BiSbTe₃ (P2/m, #10), Ni_Bi, ordered phase of the alloy by r2SCAN+rVV10 -> distance from the Ni atom to its nearest neighbour, Te (charge -1) 2.70 Å, displacement of the Ni atom from the lattice site (charge -1) 0.23 Å, distance from the Ni atom to its nearest neighbour, Te (charge -3) 2.46 Å, displacement of the Ni atom from the lattice site (charge -3) 1.92 Å